* C3Hf4Zn in P63/mmc: GGA-PBEsol DOS within ~0.4 eV of EF 0.347 states/eV per atom
* FeNb2S6 in Cm, ε = +1.6% along [010], all other strain components zero: HSE06+D3 theoretical bandgap energy 1.88 eV